[r²SCAN] amorphous indium gallium zinc oxide (In:Ga:Zn = 2:2:1 in atomic ratio) with interstitial hydrogen, 168-atom sample no. 1, Fermi level at the conduction band minimum, against ½H2 (remark: a learned potential made the glass; not checked against measurements; the trap may ionise in a larger cell; includes a lasting rearrangement of the glass): formation energy of a hydroxyl with two nearby trapped electrons at the most stable site in charge state -1 = 0.63 eV
[HSE06 (relaxed in HSE06)] oxygen vacancy (V_O) in amorphous indium gallium zinc oxide with In:Ga:Zn = 5:1:6, 162-atom sample no. 5, Fermi level at the conduction band minimum, against ½O2 (remark: a learned potential made the glass; not checked against measurements): E_f at the most stable site (q = +2) = 2.05 eV, E_f at the most stable site (q = 0) = 2.70 eV
[HISS] interstitial H in amorphous In-Zn oxide (In:Zn = 1:5), 150-atom sample no. 6, Fermi level at the conduction band minimum, against ½H2 (remark: a learned potential made the glass; not checked against measurements): E_f at the most stable site (q = +1) = -0.65 eV, minimum formation energy across sites in the -1 charge state, excluding non-hydride configurations at -1 = 0.07 eV
[HSE06] oxygen vacancy in amorphous In–Zn–O (In:Zn = 2:1), mean over samples, Fermi level at the conduction band minimum, against ½O2 (remark: a learned potential made the glass; not checked against measurements): E_f at the most stable site (q = +2) = 1.22 eV, E_f at the most stable site (q = 0) = 2.30 eV
[HISS] oxygen vacancy (V_O) in amorphous indium gallium zinc oxide with In:Ga:Zn = 2:3:1, 174-atom sample no. 1, Fermi level at the conduction band minimum, against ½O2 (remark: a learned potential made the glass; not checked against measurements): E_f at the most stable site (q = +2) = 3.19 eV, E_f at the most stable site (q = 0) = 2.84 eV
[HSE06] H interstitial in an amorphous In-Ga mixed oxide (In:Ga = 1:5 by moles of metal), 180-atom sample no. 5, Fermi level at the conduction band minimum, against ½H2 (remark: a learned potential made the glass; not checked against measurements): E_f at the most stable site (q = +1) = -0.53 eV, minimum formation energy across sites in the -1 charge state, excluding non-hydride configurations at -1 = 0.37 eV
[HISS] H interstitial in an amorphous Ga-Zn mixed oxide (Ga:Zn = 5:1 by moles of metal), 174-atom sample no. 2, Fermi level at the conduction band minimum, against ½H2 (remark: a learned potential made the glass; not checked against measurements): E_f at the most stable site (q = +1) = 0.36 eV, minimum formation energy across sites in the -1 charge state, excluding non-hydride configurations at -1 = -0.17 eV
[DD-PBE0] amorphous indium gallium zinc oxide (In:Ga:Zn = 3:2:1 in atomic ratio) with interstitial hydrogen, 174-atom sample no. 4, Fermi level at the conduction band minimum, against ½H2 (remark: a learned potential made the glass; not checked against measurements): E_f at the most stable site (q = +1) = -0.95 eV, minimum formation energy across sites in the -1 charge state, excluding non-hydride configurations at -1 = 0.42 eV, formation energy of a hydroxyl with two nearby trapped electrons at the most stable site in charge state -1 = -0.12 eV
[DD-PBE0] H interstitial in low-density amorphous InGaZnO4 (4.75 g/cm³), 168-atom sample no. 6, Fermi level at the conduction band minimum, against ½H2 (remark: a learned potential made the glass; not checked against measurements): E_f at the most stable site (q = +1) = -0.39 eV, minimum formation energy across sites in the -1 charge state, excluding non-hydride configurations at -1 = -0.53 eV
[HSE06] amorphous indium gallium zinc oxide (In:Ga:Zn = 3:1:1 in atomic ratio) with interstitial hydrogen, 168-atom sample no. 3, Fermi level at the conduction band minimum, against ½H2 (remark: a learned potential made the glass; not checked against measurements): E_f at the most stable site (q = +1) = -1.35 eV, minimum formation energy across sites in the -1 charge state, excluding non-hydride configurations at -1 = 1.20 eV
[r²SCAN] an O vacancy in amorphous Ga-Zn oxide (Ga:Zn = 2:1), 168-atom sample no. 8, Fermi level at the conduction band minimum, against ½O2 (remark: a learned potential made the glass; not checked against measurements; corrected for the glass's own relaxation): E_f at the most stable site (q = +2) = 3.15 eV
[r²SCAN] oxygen vacancy in amorphous In–Ga–O (In:Ga = 2:1), 180-atom sample no. 6, Fermi level at the conduction band minimum, against ½O2 (remark: a learned potential made the glass; not checked against measurements): E_f at the most stable site (q = 0) = 2.49 eV
[HSE06] oxygen vacancy (V_O) in amorphous indium gallium zinc oxide with In:Ga:Zn = 4:1:1, 174-atom sample no. 5, Fermi level at the conduction band minimum, against ½O2 (remark: a learned potential made the glass; not checked against measurements; corrected for the glass's own relaxation): E_f at the most stable site (q = +2) = 1.59 eV
[HISS] oxygen vacancy (V_O) in amorphous indium gallium zinc oxide with In:Ga:Zn = 2:1:2, 161-atom sample no. 7, Fermi level at the conduction band minimum, against ½O2 (remark: a learned potential made the glass; not checked against measurements; corrected for the glass's own relaxation): E_f at the most stable site (q = +2) = 3.14 eV
[r²SCAN] oxygen vacancy (V_O) in amorphous indium gallium zinc oxide with In:Ga:Zn = 1:3:2, 168-atom sample no. 5, Fermi level at the conduction band minimum, against ½O2 (remark: a learned potential made the glass; not checked against measurements): E_f at the most stable site (q = +2) = 2.58 eV, E_f at the most stable site (q = 0) = 2.70 eV
[HSE06 (relaxed in HSE06)] amorphous indium gallium zinc oxide (In:Ga:Zn = 2:1:3 in atomic ratio) with interstitial hydrogen, 162-atom sample no. 1, Fermi level at the conduction band minimum, against ½H2 (remark: a learned potential made the glass; not checked against measurements; includes a lasting rearrangement of the glass): formation energy of a hydroxyl with two nearby trapped electrons at the most stable site in charge state -1 = 0.40 eV
[DD-PBE0] an O vacancy in amorphous In-Ga oxide (In:Ga = 3:1), 180-atom sample no. 8, Fermi level at the conduction band minimum, against ½O2 (remark: a learned potential made the glass; not checked against measurements): E_f at the most stable site (q = 0) = 2.29 eV
[DD-PBE0] oxygen vacancy (V_O) in amorphous indium gallium zinc oxide with In:Ga:Zn = 4:2:3, 168-atom sample no. 4, Fermi level at the conduction band minimum, against ½O2 (remark: a learned potential made the glass; not checked against measurements): E_f at the most stable site (q = +2) = 2.67 eV, E_f at the most stable site (q = 0) = 2.56 eV
[HSE06] interstitial H in amorphous In-Zn oxide (In:Zn = 5:1), mean over samples, Fermi level at the conduction band minimum, against ½H2 (remark: a learned potential made the glass; not checked against measurements): E_f at the most stable site (q = +1) = -1.64 eV, minimum formation energy across sites in the -1 charge state, excluding non-hydride configurations at -1 = 0.99 eV
[DD-PBE0] interstitial H in amorphous In-Ga-Zn oxide (In:Ga:Zn = 1:2:1), 171-atom sample no. 2, Fermi level at the conduction band minimum, against ½H2 (remark: a learned potential made the glass; not checked against measurements; includes a lasting rearrangement of the glass): formation energy of a hydroxyl with two nearby trapped electrons at the most stable site in charge state -1 = -0.51 eV
[HISS] oxygen vacancy in amorphous In–Ga–O (In:Ga = 1:1), 180-atom sample no. 2, Fermi level at the conduction band minimum, against ½O2 (remark: a learned potential made the glass; not checked against measurements; corrected for the glass's own relaxation): E_f at the most stable site (q = +2) = 3.61 eV
[DD-PBE0] amorphous indium gallium zinc oxide (In:Ga:Zn = 3:1:2 in atomic ratio) with interstitial hydrogen, 168-atom sample no. 2, Fermi level at the conduction band minimum, against ½H2 (remark: a learned potential made the glass; not checked against measurements; includes a lasting rearrangement of the glass): formation energy of a hydroxyl with two nearby trapped electrons at the most stable site in charge state -1 = -0.11 eV
[DD-PBE0] amorphous indium gallium zinc oxide (In:Ga:Zn = 1:3:6 in atomic ratio) with interstitial hydrogen, 154-atom sample no. 7, Fermi level at the conduction band minimum, against ½H2 (remark: a learned potential made the glass; not checked against measurements; includes a lasting rearrangement of the glass): formation energy of a hydroxyl with two nearby trapped electrons at the most stable site in charge state -1 = -0.51 eV
[r²SCAN] amorphous indium gallium zinc oxide (In:Ga:Zn = 1:1:4 in atomic ratio) with interstitial hydrogen, 156-atom sample no. 3, Fermi level at the conduction band minimum, against ½H2 (remark: a learned potential made the glass; not checked against measurements; the trap may ionise in a larger cell): formation energy of a hydroxyl with two nearby trapped electrons at the most stable site in charge state -1 = 0.73 eV